Compound  Case  Theory  Mean O–Zn anchoring bond length, pre-kick [Å]  net atomic charge from Bader analysis of the O atom about to be kicked [e]  Average Bader charge on the bonded Zn neighbours prior to recoil [e]
adsorbate-free ZnO(10-10) (wurtzite)  recoil ejection of O from the surface, O atom 0.99 Å below the topmost atom, with 4 O-Zn bonds to the surface, recoil along the outward surface normal, 1.34 nm² cell, 0 K  DFT (r2SCAN)  1.96  -1.25  1.24